When InAlTeO6 in P-31c is calculated with r²SCAN, the valence-band hole effective mass within the ab plane is 16 m_0 and the hole effective mass along the c axis is 3.6 m_0.
When RhBaSiN in P4/nmm is calculated with r²SCAN (remark: metallic, and in good metals electrons carry most of the heat), the B/G ratio is 2.30, the longitudinal elastic wave velocity (vl) is 5.15 km/s, the transverse acoustic velocity is 2.70 km/s, the average speed of sound is 3.03 km/s, the TD is 341 K and the minimal lattice thermal conductivity (k_min) is 0.84 W/(m K).